Calculated properties

ZnTe [F-43m], Cl on Te's site, net spin 1 μB at charge 0 and 0 μB at charge -1; r2SCAN (remark: one charge is never the lowest (negative U); such energies were too low in their lab check); optical ionization energy (vertical) for electron detrapping from charge -1 1.37 eV; E_em for hole capture at q = -1 (vertical, if radiative) 0.43 eV
V_Ge near the HfO2/Ge(001) interface, 0.5 Å into the Ge from interface 1, the upper (001) face of Ge against HfO2, at a site bonded to 2 Ge + 2 O; HSE06 (remark: one site in one model); net spin magnetic moment in charge state -4 0.00 Bohr magnetons; shortest O-Ge internuclear distance across the vacancy with the defect in charge state -4 1.87 angstrom
gaseous Ge(MeCp)2, name: bis(methylcyclopentadienyl)germanium; r²SCAN-D4//ωB97X-D3(BJ) (remark: not checked against measurements); vertical ionization energy 7.31 eV; adiabatic ionization energy (rearranged cation) 6.86 eV; adiabatic EA with rearrangement of the anion 0.40 eV; VDE (rearranged anion) 1.42 eV
H interstitial close to the Si(110)/SiO2 interface, z = 1.3 Å into a-SiO2 (z = 0 at interface 1), nearest bonded atoms 2 Si at q = +1 and 1 Si at q = -1; HSE06 (remark: one site in one model; its rebonding leaves an atom further out short of a bond); net spin magnetic moment in charge state 0 1 Bohr magnetons; shortest interatomic distance from the H atom to a bonded neighbour, Si, charge state 0 1.491 angstrom; q_IAO(H), charge state 0 -0.11 e; largest Hirshfeld atomic magnetic moment, on Si, in charge state 0 0.50 Bohr magnetons
nickel monoaluminide [No. 221], (210) slab, slab thickness 15.4 Å, surface cell 1×1, ions relaxed, plane spacing d = 0.64 Å at the cut, as-cut terminations Ni and Al, Al side, Ni atom at depth 0.70 Å (outermost atom at 0); r2SCAN (remark: r2SCAN probably overstates the clean faces' magnetism); outward displacement from the ideal bulk position -0.12 angstrom; in-plane shift Δr_∥ from the bulk lattice site 0.03 angstrom; Bader charge -1.99 e; shortest nickel-aluminum distance 2.368 angstrom
the gas-phase addition MoO2(acac)2 + Si2H6 → MoO(SiH3O)(SiH3)(acac)2, acac: acetylacetonate; ωB97X-D3(BJ); first reactant's Hirshfeld charge on molybdenum 0.93 e; d(Si–Si) of the reacting bond in the second reactant 2.33 angstrom; second-reactant Si–Si Mayer bond order for the bond that reacts 0.95; Hirshfeld charge q(Si) at the reaction centre of the second reactant 0.2 e
NH2/NH3-terminated AlN(0001) (3:1, one ligand on every top Al) after HF adsorption at 2.0 nm⁻², reaction HF(g) → HF(surface, split or whole), A = 1.00 nm² per surface cell; RPBE//r²SCAN+rVV10 (remark: not checked against measurements; the polar slab has an unscreened field); coverage-averaged reaction energy, 0 → this coverage -1.76 eV; mean reaction energy between 1.0 nm⁻² and this coverage -1.76 eV
gaseous RhH(Me-amd)(PH2)(CO), Me-amd: N,N'-dimethylacetamidinate; ωB97X-D3(BJ); μ 3.68 D